Calculated properties

1. Ca2MnSb2 (space group Cmc21, orthorhombic): r2SCAN+rVV10 net moment 0.00 μB per atom
2. CaMn4S8 (space group R-3m, rhombohedral): r2SCAN meta-GGA net moment 0.33 μB per atom
3. NiIBr (space group P63mc, hexagonal): r2SCAN+U+rVV10 net moment 0.00 μB per atom
4. VS4Br (space group C2/c, monoclinic): r2SCAN+rVV10 net moment 0.00 μB per atom
5. HfV4Ru5 (space group P4/mmm, tetragonal): r2SCAN meta-GGA net moment 0.00 μB per atom
6. Ce3SiN5 (space group I4/mcm, tetragonal): r2SCAN meta-GGA net moment 0.11 μB per atom
7. Ti4Pd3Au2 (space group C2/m, monoclinic): r2SCAN meta-GGA net moment 0.00 μB per atom
8. Sc3Ni8Sn (space group P3m1, trigonal): r2SCAN meta-GGA net moment 0.00 μB per atom
9. La5Ru2Te2 (space group Cmce, orthorhombic): r2SCAN+rVV10 net moment 0.04 μB per atom
10. ScTaRuIr (space group F-43m, cubic): r2SCAN meta-GGA net moment 0.14 μB per atom
11. TlFeW2O8 (space group P-3m1): r2SCAN+U net moment 0.00 μB per atom
12. BaMnBiF (space group P4/nmm, tetragonal): r2SCAN+rVV10 net moment 0.00 μB per atom
13. Ti6Ta2Nb (space group Ibam, orthorhombic): r2SCAN meta-GGA net moment 0.00 μB per atom
14. V3Cu2 (space group I4/mmm, tetragonal): r2SCAN meta-GGA net moment 0.00 μB per atom
15. Ba2NbF8 (space group Cm): r2SCAN meta-GGA net moment 0.00 μB per atom
16. Ta4FeRu3 (space group I4/mmm, tetragonal): r2SCAN meta-GGA net moment 0.30 μB per atom
17. Nb2Co3Ru3 (space group Pmmm): r2SCAN meta-GGA net moment 0.00 μB per atom
18. NaCr(SeO4)2 (space group C2/m, monoclinic): r2SCAN meta-GGA net moment 0.00 μB per atom
19. Sc3Fe2Si4 (space group C2/m, monoclinic): r2SCAN meta-GGA net moment 0.00 μB per atom
20. NaSrFeH6 (space group F-43m, cubic): r2SCAN meta-GGA net moment 0.00 μB per atom
21. Y2MnPt3Al4 (space group P-4m2): r2SCAN meta-GGA net moment 0.00 μB per atom
22. KRhTeO6 (space group P312, trigonal): r2SCAN meta-GGA net moment 0.00 μB per atom
23. Ag(PF6)2 (space group P-1): r2SCAN+rVV10 net moment 0.07 μB per atom
24. Sr2GdO4 (space group Pbam, orthorhombic): r2SCAN meta-GGA net moment 0.86 μB per atom